DFT results

[r2SCAN+rVV10] Zr3Se4 [Cmmm]: middle principal plasma frequency normalised by the highest = 0.75, total solar absorptance of a smooth, flat surface = 44 %, visible light transmission (VLT) at 10 nm film thickness = 65 %, plasmonic quality factor −ε_1/ε_2 at 633 nm = 0.89, reflectance R at λ = 633 nm = 55 %, variation of reflectance R with polarisation at 633 nm = 14 points
[r²SCAN] SrIn [Fdd2] (remark: only rough, in a semimetal): middle principal plasma frequency normalised by the highest = 0.79